First-principles data

Within r2SCAN, BaPtZn2 [No. 166] is found to have a reflectivity for light of wavelength 450 nm of 47 %, a reflectivity for light of wavelength 550 nm of 51 %, a reflectivity for light of wavelength 633 nm of 55 % and a reflectivity for light of wavelength 650 nm of 56 %.